InTi4GeC2 (P-6m2, #187) | HSE06 | calculated band gap: 0.00 eV
LiCu2BiS4 (I-42m) | r2SCAN+SOC | volume: 20.9 Å³/atom
Y2GeO5 (Cmc21, #36), +1% (001) biaxial strain | r2SCAN | static dielectric constant: 13.9
CuAu-ordered InCuS2 (P-4m2, #115) | r2SCAN+SOC | calculated smallest direct gap: 0.294 eV; vs measured: InCuS2 (chalcopyrite, I-42d): band gap = 1.53 eV (300 K)